First-principles data

[PBEsol] Rb2AgRhF6 in Fm-3m (remark: without LO-TO splitting): maximum zone-center phonon frequency (no LO-TO splitting) = 499 cm⁻¹